Calculated properties

compound & system & method & remark & IR intensity per cell with the field normal to the surface [km/mol] \\
\hline
pristine Si(001)(2×1) & band of the bend of GeH bonded to three Si (2 modes per cell) at the reacting site after the step SiH3CH3(g) → SiH2CH3* + H* (at neighbouring atoms of two dimers in one row (bare Ge and bare Ge)), 2.4 nm² cell & PBEsol & not checked against measurements; the product may have lower forms & 0.0 \\
a-SiO$_{2}$ surface at a coverage of 4.1 OH/nm² & band of the antisymmetric deformation of CH3 bonded to N (the lower in wavenumber of 2 such; 2 modes per cell) at the reacting site after the step O-H* + O-Hf(NEtMe)3* → (O)2Hf(NEtMe)2* + HNEtMe (earlier: Hf(NEtMe)4 binds at O-H and loses NEtMe as HNEtMe), 1.5 nm² cell & PBEsol & not checked against measurements; one small patch, and a learned potential made the glass; the product may have lower forms & 7.3 \\